wurtzite aluminium nitride (P63mc, hexagonal), substitutional beryllium impurity at the aluminum site paired with a substitutional magnesium impurity at the aluminum site, charge 0, spin 1, about C1 symmetry, nucleus: Al with 4 N at 1.87 to 1.92 Å, 3.79 Å from the atom with the most spin / r²SCAN on HSE06 geometries (remark: the isotropic part lacks core polarization) / ²⁷Al isotropic hyperfine coupling constant -13.3 MHz / ²⁷Al anisotropic hyperfine constant b (A∥ = a + 2b) 0.89 MHz
theta-aluminium oxide, substitutional nitrogen impurity at the oxygen site paired with a substitutional nitrogen impurity at the oxygen site, charge +1, spin 1/2, on the O site with 3 Al at a mean 1.79 Å and the O site with 3 Al at a mean 1.79 Å, about C2h symmetry, nucleus: Al with 3 O at 1.73 to 1.76 Å and 1 N at 1.99 Å, 1.99 Å from the atom with the most spin, mean of 4 alike / HSE06 (remark: this charge is never the stable one; the isotropic part lacks core polarization) / ²⁷Al isotropic hyperfine coupling constant 46.8 MHz / ²⁷Al anisotropic hyperfine constant b (A∥ = a + 2b) 7.46 MHz